As measured, ZnTe (F-43m) has a refractive index of 2.79 (at 1000 nm, 298 K) and a refractive index of 2.98 (visible). r2SCAN and r2SCAN+rVV10 gives hexagonal ZnTe (P6$_{4}$22) a refractive index n$_{⊥}$ for polarisation normal to c of 3.166 and a refractive index for polarisation parallel to the c-axis of 3.545.
r2SCAN with spin–orbit coupling predicts that hole carriers in orthorhombic BiCuSCl$_{2}$ (Cmcm) (remark: The undoped crystal's own electrons and holes change the coefficient by 10 μV/K or more up to 10¹⁹ per cm³ at 600 K and up to 10²⁰ at 900 K, and the second set's often at heavier doping and lower temperature too. Those values, of which some even have their sign reversed, hang on the gap, and on giving electrons and holes the same relaxation time. r2SCAN usually makes a gap too narrow. HSE06 gives these bands a gap of 1.26 eV) has a peak thermoelectric power factor per relaxation time at 300 K of 17 ×10¹⁰ W/(m K² s), a peak thermoelectric power factor per relaxation time at 600 K of 31 ×10¹⁰ W/(m K² s) and a peak thermoelectric power factor per relaxation time at 900 K of 37 ×10¹⁰ W/(m K² s).